Simulation summary

Crystal, Symmetry, System, Method, Average distance from each atom to its closest neighbor [angstrom], z_max − z_min of the slab's atomic positions [angstrom], Minimum distance between any two atoms [angstrom]
Pb4S3Se, R-3m, "(11-20) surface, 6.3 Å film", DFT (PBEsol), 2.783, 4.201, 2.714